{"formula": "Au5Ga2Sr", "sg": "Immm", "xc": "r²SCAN", "mean Bader charge (Sr) [e]": 1.49, "mean Bader charge (Au) [e]": -0.53, "mean Bader charge (Ga) [e]": 0.59}
{"formula": "CrO7SbSr3", "sg": "I4mm", "xc": "r2SCAN + spin-orbit coupling", "orbital moments (spins along c, Cr) [μB]": -0.023, "orbital moments (spins along [110], Cr) [μB]": -0.027}
{"formula": "GePt9Sc2", "sg": "P4/mmm", "xc": "r²SCAN", "mean Bader basin volume (Sc) [Å³]": 9.0, "mean Bader basin volume (Pt) [Å³]": 17.4, "mean Bader basin volume (Ge) [Å³]": 12.1}
{"formula": "MgPt4Ti2Zn", "sg": "R-3m", "xc": "r²SCAN", "volume [Å³ per atom]": 15}
{"formula": "Cs3AgTe2O8", "sg": "P-3m1", "xc": "r²SCAN", "field gradient Vzz (Ag) [×10²¹ V/m²]": -0.71, "field gradient's asymmetry (Ag)": 0.00, "field gradient Vzz (Te) [×10²¹ V/m²]": -4.93, "field gradient's asymmetry (Te)": 0.00}
{"formula": "Tl3ThF7", "sg": "Cmcm", "xc": "r²SCAN", "energy above hull [meV/atom]": 0.0, "cohesive energy [eV/atom]": 4.76, "density [g/cm³]": 8.28, "formation energy with spin-orbit coupling [eV/atom]": -3.040}
{"formula": "Cd6Sb12Sr11", "sg": "C2/m", "xc": "r2SCAN+rVV10", "electrons per atom (filled shells, Cd 4d)": 10, "band centre from the valence band top (filled shells, Cd 4d) [eV]": -9.21, "electrons per atom (filled shells, Sb 5s)": 1.8, "band centre from the valence band top (filled shells, Sb 5s) [eV]": -8.93, "electrons per atom (filled shells, Sb 5p)": 4.7, "band centre from the valence band top (filled shells, Sb 5p) [eV]": -1.96}
{"formula": "C28H24CoN18", "sg": "P-1", "xc": "r2SCAN+rVV10", "gap slope with pressure [meV/GPa]": -24.1, "calculated gap slope with log volume [eV]": 0.36, "calculated least direct gap slope with log volume [eV]": 0.37, "hydrostatic bulk modulus [GPa]": 15.1}
{"formula": "Cs2Cd3ScF12", "sg": "R-3m", "xc": "r²SCAN", "calculated band gap [eV]": 0.0}
{"formula": "Ag4Ca5Rh", "sg": "P4/mmm", "xc": "r²SCAN", "field gradient Vzz (Rh) [×10²¹ V/m²]": 1.26, "field gradient's asymmetry (Rh)": 0.00}
{"formula": "Ca3Ga4", "sg": "Immm", "xc": "r²SCAN", "width of hyperbolic range [eV]": 0.00, "mean interband ε2 from 800 to 2500 nm": 19}
{"formula": "KTe8V5", "sg": "C2/m", "xc": "r2SCAN+rVV10", "sizes of spin moments (with spin-orbit coupling, V) [μB]": 2.07, "sizes of spin moments (with spin-orbit coupling, Te) [μB]": 0.14, "net spin moment (with spin-orbit coupling) [μB per formula unit]": 10.23}
{"formula": "TiFeSb", "sg": "F-43m", "xc": "r²SCAN", "reflectance (450 nm) [%]": 46, "reflectance (550 nm) [%]": 41, "reflectance (633 nm) [%]": 40, "reflectance (650 nm) [%]": 40}
{"formula": "MnSe4Te", "sg": "C2/m", "xc": "r2SCAN+rVV10", "mean Bader charge (Mn) [e]": 1.16, "mean Bader charge (Te) [e]": 0.89, "mean Bader charge (Se) [e]": -0.51}
{"formula": "Cu2Fr2HfSe4", "sg": "C222", "xc": "r2SCAN + spin-orbit coupling", "valence spin splitting [meV]": 41, "conduction spin splitting [meV]": 0.00, "conduction spin splitting coefficient α [eV Å]": 0.10}
{"formula": "Ag2Al3HfNiZr2", "sg": "Amm2", "xc": "r²SCAN", "permittivity at 633 nm (ε1)": 0.57, "permittivity at 633 nm (ε2)": 20}
{"formula": "mikasaite (ferric sulfate)", "xc": "r2SCAN+U", "mean Bader charge (Fe) [e]": 2.10, "mean Bader charge (S) [e]": 4.15, "mean Bader charge (O) [e]": -1.39}
{"formula": "Bi12Cl2Rh3", "sg": "Fddd", "xc": "r2SCAN+rVV10", "energy of formation [eV per atom]": -0.3}
{"formula": "AgBa4In", "sg": "P4/mmm", "xc": "r²SCAN", "states at the Fermi level [per eV per atom]": 0.76}
{"formula": "Cr2Si2U", "sg": "I4/mmm", "xc": "r²SCAN", "resistivity times mean free path along worst axis [×10⁻¹⁶ Ω m²]": 49.5, "spin polarisation of current [%]": -39}
{"formula": "CrGaMgO4", "sg": "P4_122", "xc": "r2SCAN+U", "mean Bader basin volume (Mg) [Å³]": 5.2, "mean Bader basin volume (Ga) [Å³]": 6.9, "mean Bader basin volume (Cr) [Å³]": 7.7, "mean Bader basin volume (O) [Å³]": 13.2}
{"formula": "AlGaV6", "sg": "Amm2", "xc": "r²SCAN", "plasma frequency [eV]": 1.94, "rms Fermi velocity [×10⁵ m/s]": 2.09, "resistivity times mean free path [×10⁻¹⁶ Ω m²]": 28.7, "lowest plasma frequency [eV]": 1.84, "highest plasma frequency [eV]": 2.08, "resistivity times mean free path along best axis [×10⁻¹⁶ Ω m²]": 24.8}
{"formula": "CsO8Os2Rb", "sg": "C2/m", "xc": "r2SCAN+rVV10", "volume [Å³ per atom]": 25}
{"formula": "barium rhodate", "sg": "P6_3/mmc", "xc": "r²SCAN", "field gradient Vzz (O) [×10²¹ V/m²]": -9.55, "field gradient's asymmetry (O)": 0.03, "quadrupole coupling size (O) [MHz]": 5.91, "highest NQR line (O) [MHz]": 1.77}
{"formula": "B4Ir2Rh3Y2", "sg": "Fmmm", "xc": "r²SCAN", "bulk modulus [GPa]": 210}
{"formula": "palladium triphosphide", "sg": "Im-3", "xc": "r²SCAN", "wavelength (dip in reflectance) [nm]": 690, "reflectance (dip in reflectance) [%]": 46}
{"formula": "Au8In2Sb", "sg": "P-1", "xc": "r²SCAN", "plasma frequency [eV]": 5.50, "rms Fermi velocity [×10⁵ m/s]": 8.99, "resistivity times mean free path [×10⁻¹⁶ Ω m²]": 15.3, "lowest plasma frequency [eV]": 4.62, "highest plasma frequency [eV]": 6.27, "resistivity times mean free path along best axis [×10⁻¹⁶ Ω m²]": 11.9}
{"formula": "C20H6F12O12S4", "sg": "P-1", "xc": "r2SCAN+rVV10", "hole mass (along a) [m_e]": 3.7}
{"formula": "Se4TiV2", "sg": "C2/m", "xc": "r²SCAN", "net moment [μB per atom]": 0.0}
{"formula": "Br6Hg2RbTl", "sg": "C2/c", "xc": "r2SCAN+rVV10", "mean Bader basin volume (Rb) [Å³]": 27.9, "mean Bader basin volume (Tl) [Å³]": 34.4, "mean Bader basin volume (Hg) [Å³]": 25.7, "mean Bader basin volume (Br) [Å³]": 38.8}
{"formula": "NiPd6Ta", "sg": "I4/mmm", "xc": "r²SCAN", "volume [Å³ per atom]": 15}
{"formula": "CH2O2·HF", "sg": "Pnma", "xc": "r2SCAN+rVV10", "electrons per atom (filled shells, C 2p)": 2.0, "band centre from the valence band top (filled shells, C 2p) [eV]": -5.53, "electrons per atom (filled shells, H 1s)": 0.5, "band centre from the valence band top (filled shells, H 1s) [eV]": -6.08, "electrons per atom (filled shells, O 2p)": 4.7, "band centre from the valence band top (filled shells, O 2p) [eV]": -3.20}